DFT results

At the r2SCAN level, La3Au4Sn2 [C2/m] shows a volume per atom of 25.5 A^3/atom.